1. ZrTiSSe3 in Cm: r²SCAN+D3(BJ) mean distance from Ti to its 6 nearest neighbours 2.535 Å
2. tantalum mononitride in P6$_3$/mmc: HISS computed band gap 0.00 eV; vs expt.: TaN (ε, hexagonal, P-62m): band gap 0 eV (a metal, no gap)
3. EuLiTeH in P4/nmm: r2SCAN bulk modulus 36 GPa
4. LaFI$_2$, isolated sheet, two monolayers stacked with a 180° twist, iodine above fluorine: HSE12 computed band gap 4.12 eV
5. Y3ZnN in Pm-3m: r2SCAN volume 21.6 Å³/atom
6. FeNb$_2$ in I4/mmm: PBEsol elastic constant C44 53.32 GPa, highest zone-centre vibration of the computed cell 242.4 cm⁻¹, Poisson's ratio (Hill average) 0.402, longitudinal speed of sound in a polycrystal 5.391 km/s, transverse speed of sound in a polycrystal 2.187 km/s, elastic Debye temperature 297.3 K
7. Eu$_2$HFCl$_2$ in P-4m2, 1/1 superlattice: PBEsol net magnetic moment 2.33 μB/atom
8. ordered In$_{0.25}$Ga$_{0.25}$Al$_{0.5}$Sb$_{0.5}$As$_{0.5}$ in P2, 1/1 superlattice: PBEsol computed band gap 0.00 eV
9. IrFeTi$_2$ in Fm-3m: optPBE-vdW volume 14.3 Å³/atom
10. TaZrC$_2$ in R-3m, 1/1 superlattice: PET-OMAD-S (machine-learned potential) volume 11.7 Å³/atom
11. WLaN$_2$ in P4/mmm: HSE06 density of states within about 0.4 eV of the Fermi level 0.265 states/eV per atom
12. GaMnLa in P4/nmm: PBEsol density 6.912 g/cm³, mean distance to the nearest neighbour 2.712 Å, lattice constant a 4.200 Å, lattice constant c 7.178 Å, mean distance from La to its 9 nearest neighbours 3.164 Å
13. Ir$_2$TeSeF$_2$ in P3m1, 1/1 superlattice: PET-MAD-S 1.6+D3(BJ) (machine-learned potential) formation energy -0.71 eV/atom
14. ZrTaV2Ge2 in P4mm, #99: PET-OMat-S (machine-learned potential) volume 16.2 Å³/atom
15. CsCl-type rhodium aluminide: OFR2 computed band gap 0.00 eV
16. NiCu in P-3m1, 2/2 superlattice: SOGGA density of states within about 0.4 eV of the Fermi level 1.122 states/eV per atom, spin polarisation near the Fermi level -37.13 %, largest spin moment on one atom 0.394 μB
17. Mo2SiGe3 in Amm2: r2SCAN bulk modulus 186 GPa
18. ZrSeHI, isolated sheet, two monolayers stacked with a 180° twist, selenium above iodine: HSEsol computed band gap 0.89 eV
19. NbGeO$_4$ in P-42$_1$m, 2/2 superlattice: LDA density of states within about 0.4 eV of the Fermi level 0.308 states/eV per atom
20. SnMgSeTe in P63mc: r2SCAN mean electron effective mass 0.35 m_e
21. rock-salt tin monotelluride: RPA@r²SCAN formation energy -0.25 eV/atom; vs expt.: formation enthalpy -61 kJ/mol (cubic)
22. Sn$_2$CaSe$_3$ in P-3m1: r2SCAN volume 27.3 Å³/atom
23. Ir$_5$Co$_5$W$_2$ in Pmmm, 1/1 superlattice: OFR2 computed band gap 0.00 eV
24. MgYCuAs2 in P3m1: PBEsol shear modulus (Hill average) 42.77 GPa, Young's modulus (Hill average) 108.1 GPa, elastic constant C11 151.5 GPa, elastic constant C12 48.07 GPa, elastic constant C13 46.52 GPa, elastic constant C33 108.9 GPa